Computed values

Ti3Si5C8 (P3m1); MACE-MPA-0 (machine-learned potential); single-crystal elastic constant C44: 73.79 GPa; ν$_{VRH}$: 0.295; longitudinal acoustic velocity (polycrystalline average): 9.200 km/s; speed of sound (shear waves, polycrystal): 4.961 km/s; Θ$_D$ (elastic): 730.5 K